Calculated properties

Compound	Symmetry	Theory	Magnetization M [μB per atom]
Ba3Cr2O8	R-3m, #166	r²SCAN	0.15